DFT results

crystal & symmetry & case & method & remark & result \\
\hline
cubic iridium (Ir) & Fm3̄m, No. 225 & Ag randomly substituted for Ir, 12.0 per 100 lattice sites & r2SCAN on PBEsol geometries & - & g(E_F), electronic density of states per atom at the Fermi level 0.90 states/(eV atom) \\
SiO2 on 4H-SiC(1-100) & - & Si atom (bonded to 1 O at 1.76 Å and 3 C at 1.81 Å; 0.0 Å from the defect's centre; 0.6 Å into the 4H-SiC from the interface) at a Si dangling bond (backed by three C) (charge +1; 0.6 Å into the 4H-SiC from the interface) in a stack & HSE06 & one small model of the interface & ground-state IAO charge of Si 1.27 e \\
α-cristobalite SiO2(101) with 4.9 single silanols per nm² & - & band of the Si-O stretch of OH bonded to Si (mixed with the motion of the slab's own bonds; bend of OH bonded to Si; the lower in wavenumber of 2 such; one mode per cell) at the reacting site after the step O-HfI3* + H2S → O-HfI2(SH)* + HI (earlier: HfI4 binds at O-H and loses I as HI), 1.6 nm² cell & rev-vdW-DF2 & such values missed their lab check in r2SCAN+rVV10; the product may have lower forms & vibrational frequency in the harmonic approximation 918 cm⁻¹ \\
alpha-Al2O3 & R-3c & Hg on Al's site, charge 0, spin 1/2, about C1 symmetry, nucleus: O with 3 Al at 1.83 to 1.96 Å and 1 Hg at 2.28 Å, 2.69 Å from the atom with the most spin & DD-PBE0 on HSE06 geometries & - & isotropic ¹⁷O HFCC -15.7 MHz; ¹⁷O anisotropic hfi parameter (A∥ − a)/2 -14.7 MHz; ¹⁷O quadrupole coupling constant 1.94 MHz; Voronoi spin population of the atom 0.080 electrons \\